DFT results

When (cyclopentadienyl)trimethoxohafnium adsorbed on a full inhibitor layer of (dimethylamino)trimethylsilane (bound by SiMe3(NMe2) + H* → SiC3H9* + C2H7N; 2.8 per nm²), less one molecule per cell, on amorphous SiO2 with 4.1 OH per nm² (1.45 nm² cell) is calculated with transition-state theory on r2SCAN+rVV10 (remark: not checked against measurements; one patch of a glass that a learned potential made; the slab has a lower form; with estimated vibrations), the Arrhenius activation energy of molecular desorption (250 °C) is 0.64 eV, the log10 of the prefactor of molecular desorption in s⁻¹ (250 °C) is 18.3, the log10 of the rate constant of molecular desorption in s⁻¹ (150 °C) is 10.7 and the log10 of the rate constant of molecular desorption in s⁻¹ (250 °C) is 12.2.